DFT results

HSE06 hybrid DFT run on Cu on Mo's site in free-standing monolayer 2H-MoTe2 (remark: may be a broken-symmetry spin state; such sites, shapes and spins missed their lab check) finished: total spin moment, charge state -1 = 2 μB, total spin moment, charge state -2 = 1 μB
rev-vdW-DF2 run on Rh(acac) adsorbed on Rh(211), acac: acetylacetonate finished: Bader charge on the adsorbate (net) = -0.19 e, change in work function due to adsorption of one adsorbate per 1.07 nm² = -0.73 eV, ω_max of the adsorbate (harmonic) = 3060 cm-1
r2SCAN ΔSCF on r2SCAN+rVV10 geometries run on O(2×1)/Mo(110) with threefold-hollow adsorption at θ_O = 0.5, C atom (bonded to O and W, and to 3 Mo of the surface) of intact adsorbed W(CO)6, adsorbate coverage of 0.89 per nm² (remark: its lab check passed, but had no case like this; at best metastable, as a reacted form is lower) finished: C 1s BE (vs. E_F, one-point calibration to experiment) = 284.43 eV
LAK on r2SCAN geometries run on amorphous InGaZnO4 (cooled at 3 K/ps), O atom (bonded to 3 In and 1 Ga; 3.94 Å from the defect) at interstitial H (charge +1; as a hydroxyl; nearest metals Ga at 2.3 Å, In at 2.5 Å, In at 2.8 Å, In at 3.1 Å and Zn at 3.2 Å) (remark: such values missed their lab check; a learned potential made the glass) finished: ¹⁷O quadrupolar coupling constant C_Q = 2.65 MHz
r2SCAN ΔSCF on r2SCAN+rVV10 geometries run on monoclinic ZrO₂(1̄11) hydroxylated to 4.5 bridged OH groups/nm², Cl atom (in Cl3Si; bonded to Si, and to Zr of the surface; one of 2 alike) of the adsorbed product of the step O-H* + SiCl4 → O-SiCl3* + HCl, adsorbate coverage of 0.75 per nm² (remark: its lab check passed, but had no case like this; the product may have lower forms) finished: Cl 2p3/2 core-electron binding energy (CEBE) from the adsorbate-free substrate's vacuum level on a scale anchored to one measured line = 205.07 eV
ωB97M-V//ωB97X-D3(BJ) run on unimolecular decomposition AlCl₂(NSi₂H₆)⁻ → NSi₂H₆ + AlCl₂⁻ in vacuum (remark: not checked against measurements) finished: dissociation energy D_0 = 3.49 eV
LAK + Boltzmann transport with a constant mean free path run on Lu4C7 in P21/c, r2SCAN structure, axes a < c < b (remark: not checked against measurements; its Fermi surface is small, so slight doping could change this greatly; it has a gap, or nearly one, in some functional, so may be no metal) finished: transverse Lorentz-force magnetoresistance Δρ/ρ (mean over three axes, B × MFP = 100 T nm) = 3.6 %, transverse Lorentz-force magnetoresistance Δρ/ρ (mean over three axes, B × MFP = 1000 T nm) = 200 %, longitudinal orbital magnetoresistance Δρ/ρ at Bℓ = 100 T nm, averaged over three axes = 0.46 %, longitudinal orbital magnetoresistance Δρ/ρ at Bℓ = 1000 T nm, averaged over three axes = 2.5 %
HSE06 + a hydrogenic model with r2SCAN's band mass run on tetragonal barium titanate, Na at an interstitial site (remark: the perfect host is probably unstable at 0 K; a lower state may be missing; the host's gap is unsure; this method missed its lab check) finished: (+1/0) thermodynamic transition level above the valence band edge = 3.37 eV, donor ionization energy (+1/0) = 0.00 eV
HSE06 on r2SCAN geometries run on amorphous In-Ga-Zn oxide (In:Ga:Zn = 4:2:3), Zn atom (bonded to 4 O; 3.34 Å from the defect) at interstitial H (charge -1; as H on metal; nearest metals In at 1.9 Å, In at 2.1 Å, In at 3.0 Å, Zn at 3.3 Å and Ga at 3.6 Å) (remark: such values missed their lab check; a learned potential made the glass; usually not the lowest form at this charge) finished: nuclear quadrupole coupling constant C_Q of ⁶⁷Zn = -35.2 MHz
B2GP-PLYP-D3(BJ)//ωB97X-D3(BJ) run on gas-phase dissociation SiH(NHMe) → SiH + NHMe (remark: not checked against measurements) finished: dissociation energy at 0 K = 4.29 eV
PBEsol on r2SCAN geometries run on Ru in P63/mmc, interstitial H at the I1 stacking fault on (0001) (remark: not checked against measurements) finished: segregation energy for the most stable site in the planar fault, with negative values meaning binding = -0.082 eV
r2SCAN on r2SCAN+rVV10 geometries run on bare Si(100), with buckled dimers (p(2×2)), intact adsorbed SiMe3(NHSiMe3), coverage 0.85 per nm² (remark: at best metastable, as a reacted form is lower) finished: adsorbate-induced vacuum level shift relative to the adsorbate-free surface = -1.44 eV